DFT results

GGA-PBEsol predicts that CsPbBrCl2 [Pmn21] has a mean shortest distance from Cl to any other atom of 2.817 Å.
r²SCAN predicts that Rb2Au2I3Cl3 [P1, No. 1] has a mean shortest distance from Cl to any other atom of 2.326 Å.
GGA-PBE gives Cs2SnI3Cl3 [Fmm2, No. 42] a mean shortest distance from Cl to any other atom of 2.501 Å.
PBE+D3(BJ) gives Ti3F6Br5Cl [C2, No. 5] a mean shortest distance from Cl to any other atom of 2.244 Å and a mean shortest distance from Br to any other atom of 2.401 Å.